With PBEsol on HSE06 geometries, we obtain for Mn on Ga's site next to a vacancy of Ga in wurtzite GaN (P63mc) (charge +1, spin 2, about C1 symmetry, nucleus: Mn with 4 N at 1.68 to 1.86 Å, part of the defect and with the most spin) (remark: a state with opposed spins is lower; the ground state is unsure) a net unpaired spin inside the atomic Voronoi polyhedron of 1.746 electrons.
With LAK on r²SCAN geometries, we obtain for a Zn atom (bonded to 3 O; to 4 O without the defect; 3.94 Å from the defect) at interstitial H (charge -1; as a hydroxyl; nearest metals Ga at 2.5 Å, Zn at 2.6 Å, Zn at 2.7 Å, Zn at 2.8 Å and Ga at 2.8 Å) in amorphous GaZnO_x (Ga/Zn = 1/2) (remark: such values missed their lab check; a learned potential made the glass; metals trap two of the electrons, and in HSE06 such forms are almost never as stable as charge +1) a QCC C_Q for Zn-67 of 38.9 MHz.